When the isolated-molecule (gas-phase) reaction Ti(CH3CH(CH3)O)4 + HCOOH → Ti(CH3CH(CH3)O)3(HCOO) + CH3CH(CH3)OH is calculated with ωB97X-D3(BJ), the reacting Ti-O bond length in reactant 1 is 1.80 Å, the Ti-O Mayer BO (reacting bond, reactant 1) is 0.97, the first reactant's Hirshfeld charge on titanium is 0.60 e, the d(H–O) of the reacting bond in the second reactant is 0.97 Å and the MBO of the reacting H–O bond in reactant 2 is 0.95.

We ran optB88-vdW//PBE0-D3(BJ) on the gas-phase reaction CH2CHNCCH2 → CH2CN + CH2CH (remark: not checked against measurements) and found that its enthalpy change for the reaction at 298 K is 285.5 kJ mol⁻¹.

When a C atom (bonded to 3 H and C; one of 2 alike) of intact adsorbed iPrOH on clean (110) surface of RuAl (coverage 1.00 per nm²) is calculated with r2SCAN ΔSCF on r2SCAN+rVV10 geometries (remark: not checked against measurements), the core-level C 1s binding-energy shift (relative to C bonded to 3 H and C in gaseous iPrOH, a mean over 2 such atoms, after adding the adsorbate-free surface's work function) is -1.11 eV, the initial-state part of the C 1s shift (relative to C bonded to 3 H and C in gaseous iPrOH, a mean over 2 such atoms, after adding the adsorbate-free surface's work function) is 1.33 eV and the final-state (screening) part of the C 1s shift (relative to C bonded to 3 H and C in gaseous iPrOH, a mean over 2 such atoms, after adding the adsorbate-free surface's work function) is -2.44 eV.

When vanadium (V, which isn't a vacancy) on C's site in C [Fd-3m] (charge 0, spin 1/2, about D2d symmetry, nucleus: C with 4 C at 1.54 to 1.56 Å, 2.96 Å from the atom with the most spin, mean of 8 alike) is calculated with DD-PBE0 on HSE06 geometries, the isotropic ¹³C hyperfine coupling constant is 0.30 MHz, the dipolar ¹³C hyperfine coupling constant T (A∥ = a_iso + 2T) is 0.80 MHz and the site spin magnetisation (Voronoi-cell integration) is 0.001 electrons.

We ran r2SCAN+rVV10 on Ge(111), H-capped at every top Ge atom, with Br in place of 7.2 H per nm² (1.25 nm² cell) and found that its mean net atomic charge (Bader) before modification, surface Ge that gains 1 added Br neighbors is 0.31 e, its final-state mean Bader charge of surface germanium bonded to 1 added Br is 0.42 e, its pre-modification average Ge–Ge back-bond distance (bonds that remain unbroken) at surface Ge sites that bind 1 added Br is 2.438 Å and its mean bond distance from surface Ge carrying 1 added Br to its back-bonded Ge neighbors, intact bonds, after modification is 2.437 Å.

When the band of the Hf-N stretch of N bonded to two C and Hf (mixed with the rock of CH3 bonded to C; 2 modes per cell) at the reacting site after the step Si-H* + Hf(NEtMe)4 → Si-Hf(NEtMe)3* + HNEtMe on Si(111), with one H on each top Si atom (1.2 nm² cell) is calculated with r2SCAN+rVV10 (remark: the product may have lower forms), the bond length averaged over the stretching bonds is 2.011 Å, the k∥ (Cartesian, interatomic, along the bond) is 19.7 eV/Å² and the relative weight of the specified vibration in the band is 33 %.

We ran r2SCAN with HSE06 band edges on a bromine-for-arsenic substitution in ordered In0.25Al0.75As [#215] (an ordered alloy, in the growth that favours it most, with chemical potentials relative to the elements of -1.62 eV for Br and -0.78 eV for As) (remark: the defect may not keep this charge in a larger cell; not checked against measurements) and found that its defect formation energy at the valence band maximum (q = -3) is 10.42 eV.

When an ordered monolayer of the thiol C8H18S (R-SH → RS* + H*, R = octyl, H* on a surface anion) on clean hexagonal La2O3(0001) slab (2.99 molecules per nm², 2 per cell) is calculated with rev-vdW-DF2 (remark: this kind of calculation missed its lab check; such tilts were far too large; includes a rearrangement of the surface), the average inclination of the tails to the substrate normal is 59 deg.

We ran r2SCAN on r2SCAN+rVV10 geometries on a Si atom (bonded to 3 H, and to Ir of the surface) of intact adsorbed SiH3 on bare Ir(111) (coverage 0.98 per nm²) (remark: at best metastable, as a reacted form is lower) and found that its Q_Bader of Si (ground state) is 2.37 e, its Bader charge of Si with the core hole (hole charge included) is 1.25 e and its change in adsorbate Bader electron population from the ground state to the core-hole state (overestimates electron transfer) is 1.08.

We ran r2SCAN molecular dynamics on one impact of a neutral 35 eV Ar atom on half-monolayer O on Mo(110), (2×1) structure with O in threefold-coordinated hollow sites (incident along the normal, aimed at a point 0.1 Å from the highest Mo atom, on a line that passes 1.77 Å from O 1.1 Å above the top and 1.78 Å from O 1.1 Å above the top, slab at 0 K, depths below the host's highest atom, negative above it) (remark: one trajectory, not a mean) and found that its PE gain (t = 33.9 fs) is 6.10 eV, its PE gain (t = 43.3 fs) is 9.17 eV, its PE gain (t = 52.4 fs) is 12.45 eV, its PE gain (t = 61.5 fs) is 11.26 eV, its PE gain (t = 79.6 fs) is 14.67 eV and its PE gain (t = 88.6 fs) is 15.06 eV.

We ran r2SCAN meta-GGA on Sc on Ti's site in tetragonal SrTiO3 [I4/mcm] (charge -1) (remark: such values missed their lab check) and found that its initial-state O 1s core-level shift (CLS) in binding energy vs. pristine bulk, mean over 3 atoms 2.0 Å from the defect centre is -0.22 eV and its initial-state O 1s core-level shift (CLS) in binding energy vs. pristine bulk, mean over 3 atoms 2.1 Å from the defect centre is -0.19 eV.

We ran LAK on r2SCAN geometries on a Ga atom (bonded to 4 O; 2.73 Å from the defect) at interstitial H (charge -1; as H on metal; nearest metals Ga at 1.5 Å, Zn at 2.1 Å, Ga at 2.7 Å, Zn at 2.9 Å and Ga at 3.1 Å) in amorphous gallium zinc oxide with an atomic Ga:Zn ratio of 1:1 (remark: such values missed their lab check; a learned potential made the glass; usually not the lowest form at this charge) and found that its quadrupole interaction constant C_Q of the ⁷¹Ga nucleus is -11.4 MHz.

We ran r2SCAN-D4/SMD//B3LYP-D4 with 12 explicit outer waters on the aqueous complexation of [Ce(H2O)8]³⁺ with the dianion C4H5NO4²⁻ yielding [Ce(C4H5NO4)(H2O)6]⁺ plus 2 H2O (ligand, in any protonation state: iminodiacetate) (remark: the same calculation in ωB97M-V/SMD missed its lab check; the method's mean absolute error on like measurements is 2.9 log units; a structure keeps a stray imaginary mode; Ce's f orbital was held fixed, which can move it by several kJ/mol) and found that its common logarithm of the equilibrium binding constant at 25 °C is 9.5.

We ran B3LYP-D4/C-PCM on the second intermediate in the aqueous cleavage of the Ge-Ge bond of GeH2(OH)-GeH3 (a cluster model of germanium) by water (helped by NH3) (3 further explicit waters, etchant at 1 mol/L, associative path; at this point: with the bond broken and a new group on the center) and found that its Ge-Ge bond distance (bond to the leaving group) is 4.353 Å.

We ran r2SCAN meta-GGA on Os migration by the vacancy mechanism in IrAl [Pm-3m] (starting from Os on Al's site and a vacancy of Al, whose lowest pair has Os moved to Ir's site) (remark: this method missed its lab check; the ideal crystal is unstable in this method; an upper bound) and found that its Q at fixed vacancy concentration is 1.68 eV.

We ran r2SCAN meta-GGA on H_i near the SiO2/Si(001) interface in model 2 (1.2 Å into the Si from interface 1, bonded to 2 Si at charge +1, bonded to 1 O at charge -1) (remark: one site in one model; the H stays a proton, with its electrons on the stack's own atoms; the same calculation in HSE06 missed its lab check) and found that its ε(0/-1) − E_VBM, Si is 0.63 eV.